Calculated properties

Compound	Theory	Result
Si³⁺–O–Si⁴⁺ migration path of Si in model D of the Si(110)–SiO2 interface (across 7, θ(Si–O–Si) = 127°) at a strain of -3.0%	r²SCAN (VASP, relaxed, arrangements: 3)	formation energy with respect to the atom in crystalline silicon 4.66 eV
Sb hopping along Si⁰-Si¹⁺-O at a Si(001)/SiO2 interface, model B (entry 66: Si-Si 2.44 Å, Si-O-Si 167°)	r²SCAN (CP2K, relaxed, cutoff ry: 1200, force limit: 0.1, spin orbit: False)	formation energy with respect to the atom in crystalline silicon 1.28 eV
B hopping along Si⁰-Si²⁺-O at a thick rough Si(001)/SiO2 interface, model C (entry 34: Si-Si 2.36 Å, Si-O-Si 138°)	HSE06	formation energy with respect to the atom in crystalline silicon 2.68 eV; energy change ΔE of the diffusion jump -1.41 eV; activation barrier E_a for the diffusion jump 1.47 eV